orthorhombic B2C2Mo3Zr [Amm2]
functional: r²SCAN
plasma frequency: 4.37 eV
rms Fermi velocity: 5.04 ×10⁵ m/s
resistivity times mean free path: 13.8 ×10⁻¹⁶ Ω m²
lowest plasma frequency: 2.36 eV
highest plasma frequency: 5.10 eV
resistivity times mean free path along best axis: 10.2 ×10⁻¹⁶ Ω m²

monoclinic Ce2N6NbRe [P2_1/c]
functional: r²SCAN
plasma frequency: 2.62 eV
rms Fermi velocity: 2.49 ×10⁵ m/s
resistivity times mean free path: 19.7 ×10⁻¹⁶ Ω m²
lowest plasma frequency: 2.36 eV
highest plasma frequency: 2.77 eV
resistivity times mean free path along best axis: 17.9 ×10⁻¹⁶ Ω m²

1T-PdSe2
functional: r2SCAN+rVV10
plasma frequency: 4.46 eV
rms Fermi velocity: 6.19 ×10⁵ m/s
resistivity times mean free path: 16.0 ×10⁻¹⁶ Ω m²
lowest plasma frequency: 4.18 eV
highest plasma frequency: 4.59 eV
resistivity times mean free path along best axis: 15.3 ×10⁻¹⁶ Ω m²

Zr2AgIn [I4/mmm]
functional: r²SCAN
plasma frequency: 4.59 eV
rms Fermi velocity: 5.21 ×10⁵ m/s
resistivity times mean free path: 13.0 ×10⁻¹⁶ Ω m²
lowest plasma frequency: 3.14 eV
highest plasma frequency: 5.16 eV
resistivity times mean free path along best axis: 10.5 ×10⁻¹⁶ Ω m²